amorphous Si40As29Se31 was studied in r2SCAN+rVV10 (remark: a learned potential made the glass), where its density equals 3.647 g/cm^3, its Young's modulus (Y) equals 36.6 GPa, its mean coordination number ⟨r⟩ equals 3.10, its average nearest-neighbor bond length equals 2.365 Å and its formation energy relative to the pure elements equals -0.119 eV/atom.
Within r2SCAN with HSE06's shift, amorphous Sn13Sb6Ge5Se76 (remark: a learned potential made the glass) is found to have a refractive index (1550 nm) of 2.853.
amorphous Si63Mg22Zr15 oxide was studied in r2SCAN (remark: a learned potential made the glass), where its DC dielectric constant equals 6.45.
Within r2SCAN, a-Ge–As–Te–Se (32 at.% Ge, 27 at.% As, 27 at.% Te and 14 at.% Se) (remark: a learned potential made the glass) is found to have a DC dielectric constant of 17.4.
Within r2SCAN with HSE06's shift, a-HfZrON (20.8 at.% Hf, 15.1 at.% Zr, 48.7 at.% O and 15.4 at.% N) (remark: a learned potential made the glass) is found to have a calculated Tauc optical gap of 3.66 eV and a refractive index (633 nm) of 2.350.
a-SiAlZrON (20.9 at.% Si, 9.3 at.% Al, 7.1 at.% Zr, 47.6 at.% O and 15 at.% N) was studied in r2SCAN+rVV10 (remark: a learned potential made the glass), where its density equals 3.353 g/cm^3, its Young's modulus (Y) equals 124 GPa, its mean number of nearest neighbours around a cation equals 4.41, its average nearest-neighbor bond length equals 1.814 Å and its formation energy relative to the pure elements equals -2.62 eV/atom.
amorphous zirconium hafnium titanium lanthanum oxide (Hf/(Zr+Hf+Ti+La) = 0.35, Ti/(Zr+Hf+Ti+La) = 0.17, La/(Zr+Hf+Ti+La) = 0.09) was studied in r2SCAN with HSE06's shift (remark: a learned potential made the glass), where its calculated Tauc optical gap equals 4.51 eV and its refractive index (633 nm) equals 2.165.
Within r2SCAN with HSE06's shift, amorphous As37Ge16Se30S17 (remark: a learned potential made the glass) is found to have a refractive index (1550 nm) of 2.733.
a-HfSiON (21.9 at.% Hf, 14 at.% Si, 48.7 at.% O and 15.4 at.% N) was studied in r2SCAN with HSE06's shift (remark: a learned potential made the glass), where its calculated Tauc optical gap equals 4.40 eV and its refractive index (633 nm) equals 2.050.
Within r2SCAN, a-Ge–Te–Se–S (29 at.% Ge, 37 at.% Te, 28 at.% Se and 6 at.% S) (remark: a learned potential made the glass) is found to have a DC dielectric constant of 15.3.
Within r2SCAN with HSE06's shift, amorphous tantalum silicon oxide (Si/(Ta+Si) = 0.26) (remark: a learned potential made the glass) is found to have a calculated Tauc optical gap of 4.90 eV and a refractive index (633 nm) of 1.903.
Within r2SCAN+rVV10, amorphous hafnium silicon lanthanum oxide (Si/(Hf+Si+La) = 0.41, La/(Hf+Si+La) = 0.09) (remark: a learned potential made the glass) is found to have a density of 6.116 g/cm^3, a Young's modulus (Y) of 93.0 GPa, a mean number of nearest neighbours around a cation of 5.31, an average nearest-neighbor bond length of 2.004 Å and a formation energy relative to the pure elements of -3.40 eV/atom.
Within r2SCAN with HSE06's shift, amorphous Ge18Te66Se16 (remark: a learned potential made the glass; this method failed a lab check: Tauc gap, between like materials) is found to have a calculated Tauc optical gap of 0.724 eV.
Within r2SCAN with HSE06's shift, a-Ag–Ge–Te–Se (13 at.% Ag, 16 at.% Ge, 42 at.% Te and 29 at.% Se) (remark: a learned potential made the glass) is found to have a refractive index (1550 nm) of 4.187.
a-SiZrON (25.6 at.% Si, 8.5 at.% Zr, 61.3 at.% O and 4.6 at.% N) was studied in r2SCAN with HSE06's shift (remark: a learned potential made the glass), where its calculated Tauc optical gap equals 4.96 eV and its refractive index (633 nm) equals 1.688.
a-AlHfON (22.7 at.% Al, 18.6 at.% Hf, 34.1 at.% O and 24.7 at.% N) was studied in r2SCAN (remark: a learned potential made the glass), where its DC dielectric constant equals 16.6.